Simulation summary

Crystal & Theory & Remark & Static dielectric constant ε$_{0}$ \\
\hline
glassy As$_{39}$Se$_{48}$Te$_{13}$ & r²SCAN & a learned potential made the glass & 13.149 \\
glassy Si$_{0.95}$Y$_{0.05}$O$_{0.122}$N$_{1.235}$ & r²SCAN & a learned potential made the glass & 9.182 \\
glassy Si$_{0.7}$Al$_{0.3}$O$_{0.521}$N$_{0.886}$ & r²SCAN & a learned potential made the glass & 8.459 \\
glassy 67.8SnO$_{2}$–11.1In$_{2}$O$_{3}$–15.2SiO$_{2}$–5.8Ga$_{2}$O$_{3}$ (mol%) & r²SCAN & a learned potential made the glass & 12.226 \\